{"compound": "Pt₃Hf₂Mg₂", "space_group": "R3m, #160", "system": "lead replacing magnesium (Pb(Mg)) (13-fold site), 1 of 8 replaced", "method": "r2SCAN+SOC", "remark": "doubtful: it includes the strain energy of another functional's geometry", "energy of substitution [eV]": 1.77}
{"compound": "In₄CuAg", "space_group": "Fmmm, #69", "system": "platinum replacing copper (Pt(Cu)), 1 of 4 replaced", "method": "OFR2", "remark": "doubtful: it includes the strain energy of another functional's geometry", "energy of substitution [eV]": -1.42}